DFT results

Calculations on the gas-phase ligand exchange RhCp(CO)2 + AlH3 → RhH(CO)2 + AlH2Cp with transition-state theory with Eckart tunneling on PBE0-D3(BJ)//ωB97X-D3(BJ) (remark: not checked against measurements; in ωB97M-V at 300 °C it's limited by the products' separation, so only an upper bound; part of the path wasn't followed, so the barrier may be higher; overstated, as the saddle lies below the reactants) yield a log10 rate constant (cm3 molecule-1 s-1, 100 °C, high-P limit) of -19.3, a log10 rate constant (cm3 molecule-1 s-1, 200 °C, high-P limit) of -16.7, a log10 rate constant (cm3 molecule-1 s-1, 300 °C, high-P limit) of -15.0 and a log10 rate constant (cm3 molecule-1 s-1, 400 °C, high-P limit) of -14.0.
With HSE06, we obtain for an O vacancy near the nitrided SiO<sub>2</sub>/4H-SiC interface (polar faces) (0.4 Å into the amorphous SiO2 from interface 1, the Si face, (0001), of 4H-SiC against nitrided SiO2, total charge 0, reaction: Si-Si + H2O → Si-OH + H-Si) (remark: one path at one site in one model; may include a change elsewhere in the stack; not checked against measurements) an energy of the initial state with respect to the neutral site plus free H<sub>2</sub>O of -0.04 eV, an E<sub>TS</sub> relative to neutral site + H<sub>2</sub>O(g) of 0.97 eV and a final-state energy on the reaction path, measured from the unreacted neutral site and isolated H<sub>2</sub>O of -0.87 eV.
With r2SCAN, we obtain for an O atom (neighbours Ga at 1.95 Å (which has 5 O), In at 2.03 Å (3 O), In at 2.17 Å (5 O); 2.75 Å from the defect) at an O vacancy (charge +1; the missing O was bonded to 1 In and 2 Ga; nearest metals In at 1.5 Å, Ga at 1.8 Å, Ga at 3.5 Å, Ga at 3.5 Å and In at 3.5 Å) in amorphous ternary oxide containing indium and gallium in a mole ratio of 1 to 1 (remark: not checked against measurements; a learned potential made the glass; this form is never the stable one in HSE06) a ¹⁷O Fermi contact term of -28.6 MHz, a smallest-magnitude principal component of the oxygen-17 hyperfine interaction of -16.9 MHz, an intermediate-magnitude principal component of the oxygen-17 hyperfine interaction of -18.2 MHz and a largest-magnitude principal value of the ¹⁷O hyperfine tensor of -50.7 MHz.
Calculations on the gas-phase reaction Sn(OiPr)4 + HF → SnF(OiPr)3 + iPrOH with ωB97M-V//PBE0-D3(BJ) (remark: not checked against measurements) yield a reaction enthalpy at 298 K of -24.1 kJ mol⁻¹, a Δ<sub>r</sub>G (298 K, 1 bar) of -45 kJ mol⁻¹, a Δ<sub>r</sub>G (500 K, 1 bar) of -60 kJ mol⁻¹ and a Δ<sub>r</sub>G (700 K, 1 bar) of -76 kJ mol⁻¹.
With ωB97M-V//ωB97X-D3(BJ), we obtain for the gas-phase dissociation AsCl2(NHtBu)⁻ → AsCl(NHtBu)⁻ + Cl (remark: not checked against measurements) a fragmentation energy at 0 K of 3.26 eV.
Calculations on an O atom (bonded to 1 In and 3 Zn at 1.96 to 2.13 Å) (the higher in coupling of 2 such) in amorphous ternary oxide containing indium and zinc in a mole ratio of 1 to 3 (defect-free, quenched sample 4) with r2SCAN with semicore states (remark: such values missed their lab check; a learned potential made the glass) yield a ¹⁷O NMR quadrupolar coupling parameter C_Q of 2.73 MHz.
Calculations on an F atom (in C4F5; bonded to C; F-C 1.31 Å; one of 2 alike) of reacted hexafluorobutadiene (split into C4F5 (on N) and F (on Si)) on a-Si<sub>3</sub>N<sub>4</sub> with 4.3 NH<sub>2</sub>/nm² and 4.3 NH/nm² (coverage 0.86 per nm²) with HSE06 ΔSCF on r2SCAN+rVV10 geometries (remark: not checked against measurements; one small patch, and a learned potential made the glass; the surface is metastable, as it has a lower form; other products may be lower) yield a F 1s core-level binding energy shift ΔE<sub>B</sub> referenced to F in the 1.31 Å F–C bond of the free C<sub>4</sub>F<sub>6</sub> molecule of -2.30 eV.
With r2SCAN, we obtain for aluminum at the (11-22)[1-100] symmetric tilt grain boundary in hcp ruthenium (one solute atom per 0.95 nm²) (remark: not checked against measurements; the host has moments that may be an artifact) an E<sub>seg</sub>^FS (substitutional site in bulk Ru → most stable site on either fracture surface, negative = bound) of -1.20 eV.
Calculations on the reaction Ti(CH3)2Cp2* → Ti(CH2)(CH3)Cp2* + H* on Si-terminated C54-TiSi2(111) with rev-vdW-DF2 (remark: this method missed its lab check) yield an activation energy (E<sub>a</sub>) relative to the adsorbed reactant state of 0.48 eV and a TS energy vs. gas-phase reactant of -0.19 eV.
With rev-vdW-DF2 with HSE06 band edges, we obtain for Sb on Al's site in alpha-Al2O3 (space group R-3c) (with the pure elements as reservoirs) (remark: not checked against measurements) a formation energy (E<sub>F</sub> = E<sub>g</sub>/2) of 8.41 eV and a ground-state defect charge for E<sub>F</sub> − E<sub>V</sub> = E<sub>g</sub>/2 of 0.00 e.
Calculations on Heusler Ni<sub>2</sub>NbSn (r2SCAN structure) with PBEsol (remark: the lattice has imaginary phonons at 295 K in one or more functionals) yield an average Fermi velocity of 4.36 ×10⁵ m/s.
Calculations on N on Ge's site in diamond-cubic Ge (space group Fd-3m) (at the measured lattice, charge 0, Td symmetry, local vibrational mode: the only one, 3-fold degenerate) with RPBE (remark: the cell may be too small; may depend on the cell's size and k-points) yield a harm. freq. of 368 1/cm.
With transition-state theory with Eckart tunneling on PBE0-D3(BJ)//ωB97X-D3(BJ), we obtain for the gas-phase protolysis CoCp2 + N2H4 → Co(NH2NH)Cp + CpH (remark: the same calculation in ωB97M-V missed its lab check on rates) a log10 rate constant (cm3 molecule-1 s-1, 100 °C, high-P limit) of -29.3, a log10 rate constant (cm3 molecule-1 s-1, 200 °C, high-P limit) of -26.1, a log10 rate constant (cm3 molecule-1 s-1, 300 °C, high-P limit) of -23.9 and a log10 rate constant (cm3 molecule-1 s-1, 400 °C, high-P limit) of -22.4.
Calculations on a free-standing 1.12 nm thick (10-10) film of MoP (space group P-6m2) (8 atomic layers, unlike faces with the top one P-terminated, with 9.7 H atoms/nm² adsorbed in an ordered layer on the top face) with PBEsol on rescaled r2SCAN geometries (remark: this method missed its lab check on elements' work functions) yield an electron work function W, mean of the top and bottom sides of 4.26 eV.
With rev-vdW-DF2, we obtain for the Al_Mo defect 1.1 Å beneath the Si-terminated surface of tetragonal MoSi<sub>2</sub>(112) a height h of Al above the top atoms of the bare surface of -1.09 Å, a distance of Al from the ideal lattice position of 0.06 Å, a nearest-neighbor Al–Si distance of 2.63 Å, a nearest-neighbor Al–Mo distance of 3.20 Å, a Bader net atomic charge Q(Al) of 1.69 e and a maximum displacement of the host atoms of 0.34 Å.
Calculations on perovskite BaTiO3 with 4 Zr for Ti in 8 formula units (one quasi-random cell, stress-free) with r2SCAN+rVV10 (remark: not checked against measurements) yield a formation energy relative to 0.5 perovskite BaTiO<sub>3</sub> + 0.5 perovskite BaZrO<sub>3</sub> of 34.8 meV per formula unit.
With r2SCAN+rVV10, we obtain for the reaction H* + H* → H2(g) (recombinative desorption) at two bonded surface atoms (Ga-H and N-H) on otherwise adsorbate-free In<sub>0.25</sub>Ga<sub>0.75</sub>N(10-10) surface (1.39 nm² cell) (remark: one random arrangement of the alloy) a R(H-H) in the transition-state geometry, new bond of 0.94 Å, a TS bond length of the Ga–H bond that is cleaved of 1.89 Å, a TS bond length of the N–H bond that is cleaved of 1.54 Å and a ν<sub>i</sub>(TS), lower bound of 1183 1/cm.
With HSE06-D3(BJ)//r2SCAN+rVV10, we obtain for the etch step *Ga + *OH + HCl(g) → *Ga-Cl + H2O(g) (HCl turning OH into H2O, with its Cl going to Ga) on amorphous InGaZnO4 with 6.9 OH per nm² (1.16 nm² cell) (remark: not checked against measurements; one patch of a glass that a learned potential made; the surface is metastable, as it has a lower form) an E<sub>ads</sub> before reaction (negative = bound) of -0.48 eV, a reaction energy from the separated reactants to the separated products of -0.85 eV, a reaction energy to the adsorbed products, referenced to the separated reactants, excluding desorption of -1.40 eV and a ΔE<sub>des</sub> of the gaseous product of 0.55 eV.
With B3LYP-D4/C-PCM, we obtain for SiH<sub>3</sub>-Cl (solvent: water) (before any attack on the bond shown by the dash) a Si–Cl distance to the leaving group of 2.093 Å.
Calculations on the reaction step from MoF<sub>5</sub>* and AlH<sub>3</sub>* to AlH<sub>3</sub>F* and MoF<sub>4</sub>* on the Mo(110) facet with optB88-vdW//rev-vdW-DF2 (remark: the same calculation in rev-vdW-DF2 missed its lab check; a reactant or product has no intact minimum; further bonds break past the saddle) yield a reaction barrier referenced to the separately adsorbed reactants of 0.72 eV.
Calculations on the reaction Mo(NtBu)2(NMe2)2 → Mo(NtBu)2(NMe2)* + NMe2* (Mo(NtBu)2(NMe2)2 = bis(tert-butylimido)bis(dimethylamido)molybdenum) at a full inhibitor layer of butanethiol (bound by BuSH → C4H9S* + ½ H2; 5.6 per nm²) on bare TiN(100) (1.78 nm² cell, gas at 10 Pa) with transition-state theory on optB88-vdW//r2SCAN+rVV10 (remark: not checked against measurements; a surface atom is drawn up, over an unknown barrier; from a constrained structure, not a true saddle; its electronic state is in doubt; the final products' energy is unknown; the reference layer relaxed to a lower form; with estimated vibrations) yield a log10(r<sub>net</sub> / s⁻¹) per site at 150 °C, competing reactions neglected of -70.5, a log10(r<sub>net</sub> / s⁻¹) per site at 250 °C, competing reactions neglected of -58.4 and a log10(r<sub>net</sub> / s⁻¹) per site at 350 °C, competing reactions neglected of -50.2.
With PBEsol, we obtain for an isolated Cu atom on a single WSe<sub>2</sub> layer (remark: the same calculation in r2SCAN+rVV10 missed its lab check on metal adatoms) an E<sub>ads</sub> (vs. isolated atom, negative = bound) of -1.381 eV.
Calculations on I bound to the Sc vacancy in Al<sub>3</sub>Sc (space group Pm-3m) with r2SCAN+rVV10 on rescaled r2SCAN geometries (remark: not checked against measurements; the small cell strains the interstitial, raising its energy) yield a log₁₀ c<sub>v</sub> for 50% I trapping at 100 °C (c<sub>v</sub> in vacancies per host atom) of -35.3, a log₁₀ c<sub>v</sub> for 50% I trapping at 400 °C (c<sub>v</sub> in vacancies per host atom) of -20.0 and a log₁₀ c<sub>v</sub> for 50% I trapping at 800 °C (c<sub>v</sub> in vacancies per host atom) of -12.9.
Calculations on w-Zn<sub>0.67</sub>Mg<sub>0.33</sub>O:Sr with Sr at 8.33% of cation sites (stress-free, one quasi-random Zn28Mg16Sr4O48 cell, single domain) with r2SCAN+rVV10 (remark: not checked against measurements) yield a piezoelectric constant e<sub>33</sub> of 1.56 C m⁻², a piezoelectric constant e<sub>31</sub> of -0.60 C m⁻², a piezoelectric constant e<sub>15</sub> of -0.51 C m⁻² and an e<sub>31</sub>,f of -1.53 C m⁻².